First-principles data

Task: estimate the HSE06 on r²SCAN geometries result for an O atom (bonded to 2 In and 1 Ga; to 2 In and 2 Ga without the defect; 3.94 Å from the defect) at an O vacancy with one H 4.3 Å away (charge -1; as H on metal; the missing O was bonded to 2 In and 1 Ga; the metals nearest to the vacant site are In at 1.8 Å, In at 2.0 Å, In at 2.2 Å, In at 2.3 Å and In at 3.8 Å) in a-InGaO (In:Ga = 2:1) (remark: such values missed their lab check; a learned potential made the glass; it may ionize in a larger cell; metals trap two of the electrons, and in HSE06 such forms are almost never as stable as charge +1).
Answer: nuclear quadrupole coupling constant C_Q of ¹⁷O 2.87 MHz

Q: What does HSE06 on r²SCAN geometries give for an O atom (bonded to 2 In and 2 Zn; 3.02 Å from the defect) at an O vacancy holding one H (charge +1; as H on metal; the missing O was bonded to 2 In and 2 Zn; nearest metals Zn at 2.0 Å, In at 2.1 Å, Zn at 2.1 Å, In at 2.5 Å and Zn at 2.9 Å) in a-InZnO (In:Zn = 1:2) (remark: such values missed their lab check; a learned potential made the glass; the sign means little, as η is near 1)?
A: The nuclear quadrupole coupling constant C_Q of ¹⁷O is 2.97 MHz.

Task: estimate the HSE06 on r²SCAN geometries result for an O atom (bonded to 4 Zn; 3.10 Å from the defect) at an O vacancy holding one H (charge +1; as H on metal; the missing O was bonded to 1 In and 2 Zn; nearest metals Zn at 1.9 Å, Zn at 2.0 Å, In at 2.3 Å, Zn at 2.8 Å and Zn at 3.1 Å) in amorphous oxide with a metal composition of In:Ga:Zn = 5:1:6 (remark: such values missed their lab check; a learned potential made the glass; includes a lasting rearrangement of the glass).
Answer: nuclear quadrupole coupling constant C_Q of ¹⁷O -2.24 MHz

Q: What does LAK on r²SCAN geometries give for an O atom (bonded to 2 Ga and 1 Zn at 1.82 to 2.03 Å) (the lower in coupling of 2 such) in a-GaZnO (Ga:Zn = 2:1) (defect-free, quenched sample 3) (remark: such values missed their lab check; a learned potential made the glass; the sign means little, as η is near 1)?
A: The nuclear quadrupole coupling constant C_Q of ¹⁷O is 4.83 MHz.

Q: What does DFT-r2SCAN give for an O atom (bonded to 2 Ga and 1 Zn; 3.16 Å from the defect) at an O vacancy with one H 2.8 Å away (charge -1; as H on metal; the missing O was bonded to 3 Ga; the metals nearest to the vacant site are Ga at 1.5 Å, Ga at 1.6 Å, Ga at 2.3 Å, Ga at 2.9 Å and Ga at 3.1 Å) in a-GaZnO (Ga:Zn = 5:1) (remark: such values missed their lab check; a learned potential made the glass; metals trap two of the electrons)?
A: The nuclear quadrupole coupling constant C_Q of ¹⁷O is 5.16 MHz and the η (EFG) is 0.27.

Q: What does HSE06 on r²SCAN geometries give for an O atom (neighbours In at 2.11 Å (which has 6 O), In at 2.11 Å (6 O), In at 2.18 Å (6 O), In at 2.50 Å (5 O); 2.36 Å from the defect) at interstitial H (charge -1; as H on metal; nearest metals In at 1.8 Å, In at 2.3 Å, Ga at 2.4 Å, Ga at 2.6 Å and Ga at 2.9 Å) in a-InGaO (In:Ga = 3:1) (remark: such values missed their lab check; a learned potential made the glass; it may ionize in a larger cell; usually not the lowest form at this charge)?
A: The nuclear quadrupole coupling constant C_Q of ¹⁷O is 3.81 MHz and the η (EFG) is 0.86.

Task: estimate the LAK on r²SCAN geometries result for an O atom (bonded to 4 In; 2.76 Å from the defect) at an O vacancy holding one H (charge -1; as H on metal; the missing O was bonded to 4 In; nearest metals In at 2.1 Å, In at 2.1 Å, In at 2.5 Å, In at 2.6 Å and In at 2.8 Å) in amorphous oxide with a metal composition of In:Ga:Zn = 3:1:1 (remark: such values missed their lab check; a learned potential made the glass; it may ionize in a larger cell; metals trap two of the electrons, and in HSE06 such forms are almost never as stable as charge +1).
Answer: nuclear quadrupole coupling constant C_Q of ¹⁷O -2.62 MHz

Q: What does r²SCAN with semicore states give for an O atom (bonded to 3 In at 2.05 to 2.11 Å) in amorphous In-Ga-Zn oxide (In:Ga:Zn = 2:3:1) (defect-free, quenched sample 7) (remark: such values missed their lab check; a learned potential made the glass)?
A: The nuclear quadrupole coupling constant C_Q of ¹⁷O is 4.17 MHz.

Q: What does HSE06 on r²SCAN geometries give for an O atom (bonded to 1 Ga and 3 Zn; 3.43 Å from the defect) at interstitial H (charge -1; as a hydroxyl; nearest metals Zn at 2.4 Å, Ga at 2.4 Å, Zn at 2.5 Å, Zn at 2.7 Å and Zn at 2.7 Å) in amorphous Ga-Zn oxide (Ga:Zn = 1:5) (remark: such values missed their lab check; a learned potential made the glass; metals trap two of the electrons, and in HSE06 such forms are almost never as stable as charge +1; includes a lasting rearrangement of the glass)?
A: The nuclear quadrupole coupling constant C_Q of ¹⁷O is 2.91 MHz.

Task: estimate the DFT-r2SCAN result for an O atom (of a hydroxyl; neighbours Ga at 1.87 Å (which has 4 O), In at 2.17 Å (6 O); H at 0.983 Å; 0.98 Å from the defect) at interstitial H (charge +1; as a hydroxyl; nearest metals Ga at 2.3 Å, In at 2.6 Å, In at 2.8 Å, Ga at 3.1 Å and In at 3.2 Å) in amorphous In-Ga-Zn oxide (In:Ga:Zn = 2:1:1) (remark: such values missed their lab check; a learned potential made the glass; includes a lasting rearrangement of the glass).
Answer: nuclear quadrupole coupling constant C_Q of ¹⁷O 6.43 MHz and η (EFG) 0.70

Task: estimate the LAK on r²SCAN geometries result for an O atom (bonded to 2 In and 2 Ga at 1.89 to 2.57 Å) in amorphous In-Ga oxide (In:Ga = 1:5) (defect-free, quenched sample 7) (remark: such values missed their lab check; a learned potential made the glass).
Answer: nuclear quadrupole coupling constant C_Q of ¹⁷O -4.80 MHz

Task: estimate the LAK on r²SCAN geometries result for an O atom (bonded to 3 In and 1 Zn at 2.14 to 2.17 Å) in a-InZnO (In:Zn = 2:1) (defect-free, quenched sample 3) (remark: such values missed their lab check; a learned potential made the glass).
Answer: nuclear quadrupole coupling constant C_Q of ¹⁷O 2.65 MHz

Task: estimate the LAK on r²SCAN geometries result for an O atom (bonded to 3 In and 1 Ga; 2.83 Å from the defect) at an O vacancy (charge 0; the missing O was bonded to 2 Ga; nearest metals Ga at 1.7 Å, Ga at 1.7 Å, Zn at 2.7 Å, Ga at 2.9 Å and Zn at 3.1 Å) in amorphous oxide with a metal composition of In:Ga:Zn = 1:4:1 (remark: such values missed their lab check; a learned potential made the glass).
Answer: nuclear quadrupole coupling constant C_Q of ¹⁷O 2.13 MHz

Task: estimate the DFT-r2SCAN result for an O atom (bonded to 3 In and 1 Zn; 2.42 Å from the defect) at an O vacancy (charge +2; the missing O was bonded to 1 In, 1 Ga and 2 Zn; nearest metals Ga at 2.3 Å, Zn at 2.3 Å, Zn at 2.5 Å, In at 2.6 Å and Zn at 3.1 Å) in amorphous oxide with a metal composition of In:Ga:Zn = 3:2:1 (remark: such values missed their lab check; a learned potential made the glass).
Answer: nuclear quadrupole coupling constant C_Q of ¹⁷O 5.73 MHz and η (EFG) 0.51

Task: estimate the HSE06 on r²SCAN geometries result for an O atom (bonded to 3 Ga; 3.67 Å from the defect) at an O vacancy holding one H (charge +1; as H on metal; the missing O was bonded to 1 In and 3 Ga; nearest metals Ga at 1.9 Å, Ga at 1.9 Å, Ga at 2.2 Å, In at 2.3 Å and Ga at 3.4 Å) in a-InGaO (In:Ga = 1:2) (remark: such values missed their lab check; a learned potential made the glass).
Answer: nuclear quadrupole coupling constant C_Q of ¹⁷O 4.60 MHz

Q: What does LAK on r²SCAN geometries give for an O atom (bonded to 1 In, 1 Ga and 2 Zn; 3.25 Å from the defect) at an O vacancy holding one H (charge -1; as H on metal; the missing O was bonded to 1 In, 1 Ga and 1 Zn; nearest metals Zn at 1.7 Å, Ga at 1.9 Å, In at 2.6 Å, Ga at 3.0 Å and Ga at 3.4 Å) in amorphous oxide with a metal composition of In:Ga:Zn = 1:2:1 (remark: such values missed their lab check; a learned potential made the glass; it may ionize in a larger cell; metals trap two of the electrons, and in HSE06 such forms are almost never as stable as charge +1)?
A: The nuclear quadrupole coupling constant C_Q of ¹⁷O is 2.95 MHz.

Task: estimate the LAK on r²SCAN geometries result for an O atom (bonded to 4 Zn; 3.38 Å from the defect) at interstitial H (charge -1; as H on metal; nearest metals Zn at 1.6 Å, Zn at 1.7 Å, Zn at 2.9 Å, Zn at 3.2 Å and Zn at 3.2 Å) in a-InZnO (In:Zn = 1:5) (remark: such values missed their lab check; a learned potential made the glass; usually not the lowest form at this charge; includes a lasting rearrangement of the glass).
Answer: nuclear quadrupole coupling constant C_Q of ¹⁷O 1.35 MHz

Task: estimate the HSE06 on r²SCAN geometries result for an O atom (bonded to 2 In and 2 Zn; 3.49 Å from the defect) at an O vacancy with one H 2.9 Å away (charge -1; as H on metal; the missing O was bonded to 1 Ga and 3 Zn; the metals nearest to the vacant site are Zn at 1.7 Å, Ga at 1.7 Å, Zn at 1.7 Å, Zn at 2.6 Å and Zn at 2.9 Å) in amorphous oxide with a metal composition of In:Ga:Zn = 1:3:6 (remark: such values missed their lab check; a learned potential made the glass; metals trap two of the electrons, and in HSE06 such forms are almost never as stable as charge +1).
Answer: nuclear quadrupole coupling constant C_Q of ¹⁷O -2.06 MHz

Task: estimate the LAK on r²SCAN geometries result for an O atom (bonded to 2 In and 2 Zn; 2.22 Å from the defect) at an O vacancy (charge +2; the missing O was bonded to 3 In and 1 Zn; nearest metals Zn at 2.0 Å, In at 2.2 Å, In at 2.6 Å, Zn at 2.8 Å and In at 3.2 Å) in amorphous In-Ga-Zn oxide (In:Ga:Zn = 2:1:2) (remark: such values missed their lab check; a learned potential made the glass).
Answer: nuclear quadrupole coupling constant C_Q of ¹⁷O -2.15 MHz

Q: What does HSE06 on r²SCAN geometries give for an O atom (bonded to 4 Zn; 2.97 Å from the defect) at interstitial H (charge -1; as a hydroxyl; nearest metals Zn at 2.5 Å, Zn at 2.5 Å, Zn at 2.5 Å, Zn at 2.8 Å and Ga at 3.2 Å) in amorphous In-Ga-Zn oxide (In:Ga:Zn = 1:1:4) (remark: such values missed their lab check; a learned potential made the glass; it may ionize in a larger cell; metals trap two of the electrons, and in HSE06 such forms are almost never as stable as charge +1)?
A: The nuclear quadrupole coupling constant C_Q of ¹⁷O is 3.66 MHz.

Task: estimate the LAK on r²SCAN geometries result for an O atom (bonded to 2 In and 1 Ga; 3.21 Å from the defect) at an O vacancy (charge 0; the missing O was bonded to 2 In, 1 Ga and 1 Zn; nearest metals In at 1.7 Å, In at 1.9 Å, Zn at 2.6 Å, Ga at 3.2 Å and Ga at 3.3 Å) in amorphous oxide with a metal composition of In:Ga:Zn = 5:1:3 (remark: such values missed their lab check; a learned potential made the glass).
Answer: nuclear quadrupole coupling constant C_Q of ¹⁷O -2.98 MHz

Task: estimate the r²SCAN with semicore states result for an O atom (bonded to 2 Ga and 1 Zn at 1.83 to 2.01 Å) in a-GaZnO (Ga:Zn = 1:1) (defect-free, quenched sample 6) (remark: such values missed their lab check; a learned potential made the glass; the sign means little, as η is near 1).
Answer: nuclear quadrupole coupling constant C_Q of ¹⁷O 4.74 MHz

Q: What does r²SCAN with semicore states give for an O atom (bonded to 3 In and 1 Zn at 2.17 to 2.25 Å) in amorphous In-Ga-Zn oxide (In:Ga:Zn = 10:1:1) (defect-free, quenched sample 5) (remark: such values missed their lab check; a learned potential made the glass)?
A: The nuclear quadrupole coupling constant C_Q of ¹⁷O is 3.78 MHz.

Q: What does LAK on r²SCAN geometries give for an O atom (bonded to 3 In and 1 Zn; 2.90 Å from the defect) at interstitial H (charge -1; as a hydroxyl; nearest metals Zn at 2.2 Å, In at 2.4 Å, Zn at 2.4 Å, Zn at 2.7 Å and Zn at 3.0 Å) in amorphous oxide with a metal composition of In:Ga:Zn = 1:1:2 (remark: such values missed their lab check; a learned potential made the glass; it may ionize in a larger cell; metals trap two of the electrons, and in HSE06 such forms are almost never as stable as charge +1)?
A: The nuclear quadrupole coupling constant C_Q of ¹⁷O is -2.06 MHz.